DFT results

1. trigonal C1 N3 Nb2 V2 (space group #156), (11-20) slab, t_film = 4.3 Å: PBEsol E_surf 2.9 J m-2
2. monoclinic F2 O2 Rb1 (space group #12), (010) slab, t_film = 8.8 Å: HSE06 VBM depth below vacuum 7.2 eV